Simulation summary

BaMn2P2 [I4/mmm] was studied in r2SCAN, with HSE06's ε∞, where its highest Γ-point phonon frequency including LO–TO splitting equals 334 cm-1.
NiWO4 [P2/c] was studied in r2SCAN+U, with HSE06's ε∞, where its highest Γ-point phonon frequency including LO–TO splitting equals 902 cm-1.